Formula; Space group; Case; Method; Remark; Hole mass (harmonic mean over directions) [m_e]
In₂Ga₂AlN₅; C222₁; ε_[010] = +0.5%, uniaxial; AM05; -; 0.275
FeSi-type RuSi; P213; -; PBEsol; doubtful: the gap is so narrow that the bands may be inverted; 1.376